Simulation summary

| Compound | Symmetry | System | Theory | Remark | Surface formation energy [J/m2] | measured |
|---|---|---|---|---|---|---|
| ordered Cd0.5Zn0.5S(11-20) surface | #160 | 7.9 Å thick | vdW-DF-cx | doubtful: it includes the strain energy of another functional's geometry | 0.51 | - |
| Au2 Cu5(100) surface | #12 | 8.7 Å thick | PBE | doubtful: it includes the strain energy of another functional's geometry | 1.44 | - |
| Ba2ZrS4 | I4/mmm | (100) surface, 4.9 Å film | PBEsol | - | 0.40 | - |
| Au2AgSn | P-6m2 | (11-20) surface, 4.2 Å film | LDA | - | 0.91 | - |
| O4 V1 W1(010) surface | #65 | 3.4 Å thick | PET-OMat-S (machine-learned potential) | - | 0.96 | - |
| ordered W0.8Mo0.2(0001) surface | #166 | 9.1 Å thick | MACE-MPA-0 (machine-learned potential) | - | 3.92 | - |
| Ba1 F1 Li1 Te1(100) surface | #129 | 4.5 Å thick | rSCAN | doubtful: it includes the strain energy of another functional's geometry | 0.55 | - |
| Zr2Ir | I4/mcm | (101) surface, 6.4 Å film | optB88-vdW | - | 2.06 | - |
| Cr | Im-3m | (001) surface, 9.9 Å film | MACE-MPA-0 (machine-learned potential) | - | 3.44 | Cr (Im-3m): mean surface energy = 2.3 J/m² (solid-vapor, at the melting point) |
| Co1 Fe1 Pt1(100) surface | #44 | 6.6 Å thick | PBEsol | - | 2.45 | - |
| C1 Hf1 N2 Zr2(010) surface | #44 | 4.6 Å thick | PET-MAD-S 1.6 (machine-learned potential) | - | 1.79 | - |
| Ir1 Pd1(110) surface | #123 | 9.7 Å thick | MACE-MPA-0 (machine-learned potential) | - | 2.11 | - |
| TiWAl4 | Amm2 | (010) surface, 7.6 Å film | SevenNet-l3i5 (machine-learned potential) | - | 1.93 | - |
| Hf1 O4 V1(100) surface | #65 | 6.5 Å thick | PBEsol | - | 0.55 | - |
| Al1 Bi1 Ga1 Sb1(11-20) surface | #160 | 4.5 Å thick | PBE | - | 0.33 | - |
| Hg1 Se1 Te1 Zn1(11-20) surface | #160 | 8.6 Å thick | optB86b-vdW | doubtful: it includes the strain energy of another functional's geometry | 0.22 | - |
| Pt1 Sn4(001) surface | #68 | 9.8 Å thick | PBE | - | 0.60 | - |
| C2 Cr1 Ti1(11-20) surface | #166 | 4.4 Å thick | PET-OMat-S (machine-learned potential) | - | 2.74 | - |
| ordered PtGe0.5Si0.5(100) surface | #31 | 7.3 Å thick | PBE | - | 1.24 | - |
| ordered Mg0.5Zn0.5O(010) surface | #8 | 6.5 Å thick | PBEsol | - | 1.24 | - |
| NbW2 | P-3m1 | (10-10) surface, 7.8 Å film | PET-OMat-S (machine-learned potential) | - | 3.27 | - |
| Sb1 Sn1(100) surface | #119 | 6.1 Å thick | PBE | - | 0.21 | - |
| ordered Sc0.5In0.5N(110) surface | #123 | 11.4 Å thick | PBE+D2 | doubtful: it includes the strain energy of another functional's geometry | 1.39 | - |
| fluorite-type SrF2(110) surface | - | 4.1 Å thick | PBE | - | 0.60 | SrF2 (fluorite, Fm-3m): surface energy = 0.356 J/m² (controlled cleavage) |